Simulation summary

cadmoselite (CdSe), neutral selenium vacancy (V_{Se}), simulation box of 36 atoms by r²SCAN => mean outward relaxation of the nearest neighbours around the defect -0.398 Å, max. displacement of host atoms 0.936 Å
WMoS₃Te (space group P3m1), neutral sulfur vacancy (V_{S}) (site 5 of 6), simulation box of 36 atoms by PBE+D3(BJ) => mean outward relaxation of the nearest neighbours around the defect 0.015 Å, max. displacement of host atoms 0.084 Å
Ru2CoCuAl8 (space group P4/mmm), neutral Cu-on-Al antisite, 24-atom cell by PBE => mean outward relaxation of the nearest neighbours around the defect -0.048 Å, max. displacement of host atoms 0.145 Å
InGaAlP3 (space group P3m1), neutral In vacancy, 24-atom cell by PBEsol => mean outward relaxation of the nearest neighbours around the defect -0.327 Å, max. displacement of host atoms 0.384 Å